{"compound": "melt-quenched amorphous Si₀.₃₂Te₀.₆₈", "method": "r²SCAN with HSE06's shift", "remark": "a learned potential made the glass", "n (λ = 1550 nm)": 2.977}
{"compound": "melt-quenched amorphous Ge₀.₀₈Se₀.₇₇S₀.₁₅", "method": "r²SCAN with HSE06's shift", "remark": "a learned potential made the glass", "n (λ = 1550 nm)": 2.510}
{"compound": "melt-quenched amorphous Ga₀.₁₈Ge₀.₀₉Te₀.₆₆S₀.₀₇", "method": "r²SCAN with HSE06's shift", "remark": "a learned potential made the glass", "n (λ = 1550 nm)": 3.807}
{"compound": "amorphous Ge27Se73", "method": "r²SCAN with HSE06's shift", "remark": "a learned potential made the glass", "n (λ = 1550 nm)": 2.395}
{"compound": "amorphous Ge49S40Se11", "method": "r²SCAN with HSE06's shift", "remark": "a learned potential made the glass", "n (λ = 1550 nm)": 3.391}
{"compound": "amorphous Ge26Se43Te31", "method": "r²SCAN with HSE06's shift", "remark": "a learned potential made the glass", "n (λ = 1550 nm)": 2.948}
{"compound": "amorphous Ge36S44Se20", "method": "r²SCAN with HSE06's shift", "remark": "a learned potential made the glass", "n (λ = 1550 nm)": 2.284}
{"compound": "melt-quenched amorphous In₀.₀₇Ge₀.₁₁Te₀.₀₆S₀.₇₆", "method": "r²SCAN with HSE06's shift", "remark": "a learned potential made the glass", "n (λ = 1550 nm)": 2.303}